* rhodium silicide (RhSi) [Pnma], (1 1 1) surface plane, outer planes as cut: Si/Rh/Rh/Si at depths of 0.0/0.8/1.1/1.9 Å, axes: 5.6 × 3.1 × 6.4 Å: RPBE//rev-vdW-DF2 (remark: not checked against measurements; the surface reconstructs far from this termination) surface energy γ 1.78 J/m²
* isolated slab with 5 metal-atom layers built from bulk ferroelectric Pca21 HfO<sub>2</sub> in the (010) orientation, bulk P ∥ c, clean slab: one-shot HSE06 on r²SCAN+rVV10 orbitals and geometries (remark: not checked against measurements; it may have no barrier to the lower form; only metastable) surface energy γ (mean of both faces) 1.97 J/m², energy measured from that of the bulk P21/c monoclinic structure 719.2 meV per cation
* isolated slab with 8 metal-atom layers built from bulk ferroelectric Pca21 Hf<sub>0.5</sub>Zr<sub>0.5</sub>O<sub>2</sub> in the (001) orientation, polar along c, Hf and Zr ordered in alternate layers, positive face carrying 1 extra OH⁻ and negative face 1 extra H⁺ per 26 Å²: HSE06 on r²SCAN+rVV10 geometries (remark: not checked against measurements) surface energy γ (mean of both faces, relative to the crystal and free H2O at 0 K) 1.22 J/m², ΔE vs. bulk m-phase (P21/c) and free H<sub>2</sub>O at 0 K 317.9 meV per cation, E<sub>rel</sub> of the parent crystal (reference: bulk monoclinic P21/c) 67.1 meV per cation
* (1 1 1) AlCu surface [C2/m], outer planes as cut: Cu/AlCu/Cu/Al2 at depths of 0.0/0.3/0.7/1.4 Å, axes: 12.1 × 4.1 × 6.9 Å: rev-vdW-DF2 (remark: not checked against measurements) surface energy γ (at mid-range chemical potentials) 1.62 J/m², surface energy γ (Al-poor limit) 1.58 J/m², surface energy γ (Al-rich limit) 1.65 J/m²